Computed values

At the PBEsol level, KNi4As3 (P4/mmm) shows a formation energy per atom of -0.33 eV per atom.
At the r2SCAN level, TiNb2Mo (Fm-3m) shows a formation energy per atom of -0.02 eV per atom.
According to r2SCAN, FePtGe (F-43m) has a formation energy per atom of -0.24 eV per atom.
At the r2SCAN level, V2ClF3 (R-3m) shows a formation energy per atom of -2.63 eV per atom.
At the r2SCAN level, Hf6SnSi2 (P-6) (no spin) shows a formation energy per atom of -0.63 eV per atom.
At the r²SCAN+rVV10 level, (H3O)2NaAl3F12 (R-3m) shows a formation energy per atom of -2.78 eV per atom.
According to r²SCANh, RbSbO3 (Pm-3m) has a formation energy per atom of -1.58 eV per atom.
At the r²SCAN+rVV10 level, CrVO5 (Pmn2_1) shows a formation energy per atom of -2.19 eV per atom.
According to r2SCAN, V3Re (Fm-3m) has a formation energy per atom of -0.31 eV per atom.
According to r2SCAN, ScAgSn (F-43m) has a formation energy per atom of -0.31 eV per atom.
According to r²SCAN+rVV10, CaMg4ZnP4 (Pm) has a formation energy per atom of -0.88 eV per atom.
At the HSEsol level, Cs2CuSbBr6 (R3m) shows a formation energy per atom of -1.18 eV per atom.
At the PBE level, KSrUTe3 (C2/m) shows a formation energy per atom of -1.12 eV per atom.
At the r²SCAN+U level, MgGeO2 (C2/c) shows a formation energy per atom of -1.97 eV per atom.
At the r2SCAN level, SrNiPt (Imma) shows a formation energy per atom of -0.50 eV per atom.
According to r²SCAN+rVV10, MnAlSb2O6 (P1) has a formation energy per atom of -2.07 eV per atom.